Calculated properties

(100) tetragonal Mg2AuGaSe4 surface in I-42m, thickness t = 5.9 Å | HSE06 | ionization energy: 6.54 eV
(100) monoclinic Ba2SrB2O6 surface in C2/m, thickness t = 8.5 Å | HSE06 | ionization energy: 4.89 eV